Q: What does r2SCAN+rVV10 give for an F atom (bonded to Ge of the surface; F-surface Ge 1.80 Å) of reacted XeF2 (split into Xe (with no bond to the surface) and 2 × F (on Ge)) on Ge(100)-(2×1), with one H on each dimer atom (coverage 0.78 per nm²) (remark: other products may be lower)?
A: The vertical distance above the highest heavy atom of the adsorbate-free surface is 0.1 Å.